Computed values

Within r2SCAN meta-GGA, the (110) surface of MgRh2Al (P4/mmm) (8.5 Å film) is found to have a mean nearest-neighbour distance of 2.559 Å, a separation of the film's two opposite outermost atomic planes of 6.710 Å and a minimum interatomic distance of 2.517 Å.

A two-dimensional (2D) nanosheet of triclinic YPSe4 (P-1) (1-layer slab) was studied in r2SCAN+D3(BJ)-ATM, where its ionization energy equals 6.28 eV.

rhombohedral In4Al2P3As3 (R3) was studied in HSE06 hybrid DFT (remark: doubtful: it includes the strain energy of another functional's geometry), where its formation energy from the elements equals -0.42 eV per atom.

Neutral antisite Sc on the Pt sublattice (Sc_Pt) (site 2 of 4) in tetragonal Ca2ScPt7P3 (I-4m2) (vs. pure elements, 26 atoms/cell) was studied in r2SCAN meta-GGA, where its ΔEf equals 0.71 eV.

hexagonal Ba2IrO6 (P63mc) was studied in r2SCAN meta-GGA, where its unit-cell edge length a equals 5.725 Å and its lattice constant c equals 9.290 Å.

Within PBEsol+DMFT, a (100)-oriented tetragonal SrMg2Rh2 surface (P4/mbm) (3.9 Å thin film) is found to have a largest lasting magnetic moment of any d shell in the paramagnetic regime of 0.048 Bohr magnetons, a max. instantaneous d moment of 0.891 Bohr magnetons and a m*/m_band of 1.075.

Within HSE06 hybrid DFT, CoCu2 (P2/m) is found to have a DOS within ~0.2 eV of EF of 0.219 states/eV per atom, a spin polarization around the Fermi energy of -7.22 % and a highest spin magnetic moment among all atomic sites of 2.216 Bohr magnetons.

Within DFT-LDA, orthorhombic ordered Sr0.5Ca0.5Co2B2 (F222) (remark: doubtful: it includes the strain energy of another functional's geometry) is found to have a formation energy from the elements of -0.36 eV per atom.

orthorhombic IrRh4Cu2 (Imm2) was studied in DFT (PBEsol), where its DOS within ~0.4 eV of EF equals 1.192 states/eV per atom.

Within r2SCAN meta-GGA, SnGe (P-1) is found to have a unit-cell edge length a of 4.337 Å, a lattice parameter b of 7.515 Å and a lattice constant c of 11.39 Å.

Hf2Ti2Cr3N7 (R3m) was studied in BEEF-vdW, where its DOS within ~0.4 eV of EF equals 0.310 states/eV per atom, its spin polarization around the Fermi energy equals -32.84 % and its highest spin magnetic moment among all atomic sites equals 2.226 Bohr magnetons.

a (100)-oriented orthorhombic Hf2IrSi2 surface (Immm) (5.6 Å thin film) was studied in DFT (PBEsol), where its work function φ equals 4.44 eV.

Within PBEsol+D3, the (010) surface of Ga3Al3Sb2PAs3 (Cm) (12.3 Å film) (remark: doubtful: it includes the strain energy of another functional's geometry) is found to have a surface energy γ of 0.84 J/m^2.

Within LAK, a neutral N interstitial in Ca3InN3 (Cmcm) (28-atom cell) (remark: doubtful: the result may have an error that comes from the set-up or the analysis) is found to have a highest spin magnetic moment among all atomic sites of 0.107 Bohr magnetons.

Within r2SCAN-L, a neutral P vacancy (V_P) (site 2 of 3) in orthorhombic GaAl5P3As3 (Pmm2) (vs. pure elements, 24 atoms/cell) (remark: doubtful: it includes the strain energy of another functional's geometry) is found to have a ΔEf of 4.41 eV.

a (10-10)-oriented hexagonal CsNiI3 surface (P63/mmc) (6.8 Å thin film) was studied in DFT (PBEsol) (remark: not the ground state), where its total magnetic moment per atom equals 0.40 μB/atom.

Within HSEsol, SrMg2Zn2 (I4/mmm) is found to have a DOS within ~0.2 eV of EF of 0.519 states/eV per atom.

The (110) surface of Y3AlN (Cmcm) (13.6 Å film) was studied in HSEsol (remark: doubtful: it includes the strain energy of another functional's geometry), where its surface energy γ equals 1.23 J/m^2.

The (001) surface of Ba3Pd3Cu (C2/m) (14.9 Å film) was studied in SOGGA (remark: doubtful: it includes the strain energy of another functional's geometry), where its surface energy γ equals 0.67 J/m^2.

Within AM05, a (110)-oriented cubic Pd2AgSb surface (Fm-3m) (4.6 Å thin film) is found to have a DOS within ~0.2 eV of EF of 0.477 states/eV per atom.

a (001)-oriented monoclinic ZrNbO4 surface (C2/m) (6.4 Å thin film) was studied in MACE-MPA-0 (machine-learned potential), where its surface energy γ equals 0.55 J/m^2.

Within DFT (PBEsol), a (100) film of ScZrIn (about 8 Å thick) is found to have a DOS within ~0.2 eV of EF of 1.162 states/eV per atom.

Within PET-OMat-S (machine-learned potential), Hf3Co4Ge2Si2 (Immm) is found to have a Debye temperature from elastic wave velocities of 433.4 K.

Within vdW-DF3-opt2, orthorhombic SrCaMgAsSb (Cmc21) (remark: doubtful: it includes the strain energy of another functional's geometry) is found to have a formation energy from the elements of -1.06 eV per atom.

Within HSEsol, orthorhombic AgCu2AsS4 (Pmn21) is found to have a calculated band gap of 1.55 eV.

The (100) surface of Cr2MnZnF8 (C2/m) (10.2 Å film) was studied in DFT (PBEsol) (remark: not the ground state), where its work function φ equals 3.44 eV.

tetragonal Co3Pt (I4/mmm) was studied in MACE-MPA-0 (machine-learned potential), where its elastic constant C44 equals 138.8 GPa, its νH equals 0.280, its polycrystalline longitudinal sound velocity equals 5.451 km s⁻¹, its S-wave velocity of the polycrystalline material equals 3.015 km s⁻¹ and its Debye temperature from elastic wave velocities equals 433.6 K.

tetragonal Pu2SOF2 (P-4m2) was studied in DFT (PBEsol), where its total magnetic moment per atom equals 1.67 μB/atom.

Within r2SCAN meta-GGA, a (100)-oriented tetragonal VCu2 surface (I4/mmm) (8.8 Å thin film) is found to have a total magnetic moment per atom of 0.28 μB/atom.

Within r2SCAN meta-GGA, a (110)-oriented tetragonal Pt5Pd3 surface (P4/mmm) (7.8 Å thin film) is found to have a work function φ of 5.43 eV.

Within PET-OMat-S (machine-learned potential), a neutral Ru vacancy (V_Ru) (next to 8 Al, 1 Ni and 5 Ru) in tetragonal Ru2NiCuAl2 (P4mm) (vs. pure elements, 24 atoms/cell) is found to have a ΔEf of 1.22 eV.

A Ga atom occupying an Au lattice site (Ga_Au) in hexagonal Hf4AuGeN2 (P-6m2) (site fraction 1/4) was studied in r2SCAN meta-GGA (remark: doubtful), where its DOS within ~0.4 eV of EF equals 0.356 states/eV per atom.